According to r²SCAN, the (100) surface of Cs2Rb2TiO4 (P-1) has a surface energy σ of 0.3 J m⁻².

According to r²SCAN, CdPd15Pt18Se30 (P-43m) has a net spin moment of 0.0 Bohr magnetons per atom.

At the HSE level, GeSbTe₃ (Pc) shows a calculated smallest direct gap of 1.79 eV, a density of 5.02 g/cm^3 and a decomposition energy (negative if stable) of 35 meV per atom.

According to r²SCAN, TaOBr3 (I4/mmm) has a cell volume per atom of 35 Å^3/atom.

At the r²SCAN level, BeGaNS (R3m) shows a shear modulus G of 89 GPa and an elastic modulus of 221 GPa.

According to r²SCAN, Ca₂Sn₃O₈ (R3̄m) has a low-frequency dielectric constant of 8.

At the r²SCAN+rVV10 level, alpha-potassium aluminium hydride shows a density of 1.32 g/cm^3, a decomposition energy (negative if stable) of -34 meV per atom and a cohesion energy of 2.61 eV/atom. In the lab, KAlH4 (Pnma) shows a density of 1.24 g/cm³.

At the linear response in r²SCAN level, LiAl₃B₈ (P6/mmm) (spin-orbit: if heavy) shows an electron-phonon coupling constant λ of 0.40.